Computed values

Calculations on one added water molecule (whole or as two hydroxyls) in amorphous In-Ga oxide (In:Ga = 3:1) with HISS (remark: a learned potential made the glass; not checked against measurements, and a related check on crystals missed) yield a standard deviation over sites beside voids of the energy as two hydroxyls less that as the whole molecule of 0.54 eV.
Calculations on a vacancy of In in bixbyite In2O3 (Ia-3) (charge +1, spin 1, on the In site with 6 O at a mean 2.19 Å, about C1 symmetry, nucleus: In with 5 O at 2.10 to 2.19 Å, 4.58 Å from the atom with the most spin, mean of 2 alike) with HSE06 (remark: a lower, rearranged state exists; the state is in doubt) yield a quadrupole coupling eQVzz/h of ¹¹⁵In of 292 MHz, a field-gradient asymmetry η of 0.22, a net spin on the atom (in its Voronoi cell) of -0.001 electrons, a net s spin on the atom (in its PAW sphere) of -0.001 electrons, a net p spin on the atom (in its PAW sphere) of -0.001 electrons and a net d spin on the atom (in its PAW sphere) of 0.001 electrons.
With CCSD(T)//PBE0-D3(BJ), we obtain for the gas-phase reaction YH3 + NH3 → YH2(NH2) + H2 (remark: not checked against measurements; the reactants first form a complex; the barrier from the reactants' complex may be much higher) an activation enthalpy at 298 K (one step, from separated reactants) of -76.1 kJ/mol.
Calculations on a C atom (in CH3In; bonded to 3 H and In) of reacted InMe3 (split into CH3In (on Ga and N), CH3 (on N) and CH3 (on Ga)) on clean (10-10) surface of GaN (areal coverage of 1.01 per square nanometer) with PBEsol ΔSCF on r2SCAN+rVV10 geometries (remark: not checked against measurements; other products may be lower) yield a core-level C 1s binding-energy shift (relative to C bonded to 3 H and In in gaseous InMe3) of -0.41 eV.